Simulation summary

crystal, system, functional, remark, core-level O 1s binding-energy shift (relative to O bonded to H and C in gaseous Hhfac) [eV]
OH-terminated m-HfO₂(001) (7.6 bridging OH nm⁻²), "O atom (bonded to H and C; accepting an H bond from O, donating an H bond to O) of intact adsorbed hexafluoroacetylacetone (enol), coverage 0.95 per nm²", PBEsol ΔSCF on r2SCAN+rVV10 geometries, "not checked against measurements; at best metastable, as a reacted form is lower", -1.87